Computed values

formula & space group & functional & density [g/cc] & ΔE vs. competing phases [meV atom⁻¹] & atomisation energy per atom [eV atom⁻¹] \\
\hline
Zr$_{2}$GeSeS$_{4}$ & R3m & DFT-r2SCAN & 3.87 & 16 & 5.08 \\